Calculations on scandium aluminate (ScAlO3) in R3c, rhombohedral with GGA-PBE yield a calculated band gap of 4.67 eV. With GGA-PBEsol, we obtain for a TiW(010) slab in Cmmm, orthorhombic (9.0 Å slab) a vacuum work function of 4.76 eV. With GGA-PBE, we obtain for Ce substituting for Si (site 2 of 2) in GeSi5N8 in I-4, tetragonal (1-in-10 replacement) a lattice parameter a of 6.653 angstrom, a cell parameter along the c axis of 6.750 angstrom, a mean dopant-site bond length (CN = 4) of 2.213 angstrom and a relative variation of the volume per atom of 6.216 %. With rSCAN, we obtain for YOI in P4/nmm a calculated smallest valence-to-conduction band gap at the same k-point of 4.141 eV. With rev-vdW-DF2, we obtain for a nanosheet of SnSb2Te4 in R-3m, rhombohedral (N = 2 layers) a CBM depth below vacuum of 4.51 eV. With MACE-MPA-0 (machine-learned potential), we obtain for Mg2Cd2ZnCuO6 in Cm, monoclinic a polycrystalline shear modulus in the Voigt-Reuss-Hill approximation of 28.43 GPa, an aggregate Young's modulus Y (VRH) of 78.12 GPa, a highest phonon frequency at q = 0 for the cell used in the calculation of 518.2 1/cm and a mixing energy relative to MgCdZnO3 and MgCdCuO3 in the P1 structure of 1.095 meV per atom. Calculations on HfZrN2O in Cm with r²SCAN yield a ΔEf of -2.47 eV atom⁻¹. With MACE-MPA-0 (machine-learned potential), we obtain for Zn6Se3TeS2 in P2 a ΔEf of -0.50 eV atom⁻¹.